First-principles data

Co₂Si (#194)
functional: LAK
remark: doubtful: it includes the strain energy of another functional's geometry
enthalpy of formation: 0.04 eV per atom
experiment: Co2Si (Pnma): formation enthalpy = -114 kJ/mol (298 K)

In₃BiTe₄ (#139)
functional: RPA@r²SCAN
enthalpy of formation: -0.28 eV per atom

Cs2TiBr4I2 (Immm)
functional: AM05
remark: doubtful: it includes the strain energy of another functional's geometry
enthalpy of formation: -1.44 eV per atom

Fe₂Co₃Pt₄ (#12)
functional: r2SCAN
enthalpy of formation: -0.23 eV per atom

Ti4NiRh (P4/mmm)
functional: SevenNet-0 (machine-learned potential)
enthalpy of formation: -0.51 eV per atom

Ti₂N₂O (#36)
functional: SevenNet-l3i5+D3(BJ) (machine-learned potential)
enthalpy of formation: -1.81 eV per atom

Fe₁₂Co₃Ni (#221)
functional: SOGGA
enthalpy of formation: 0.00 eV per atom

Ti₂ZrSe₅Te (#156)
functional: r²SCAN+rVV10
enthalpy of formation: -1.31 eV per atom